{"formula": "Y6In2N", "sg": "Fm-3m", "case": "Ge substituting for In, 1 in 8", "xc": "optB88-vdW", "remark": "doubtful: it includes the strain energy of another functional's geometry", "energy of substitution [eV]": -0.01}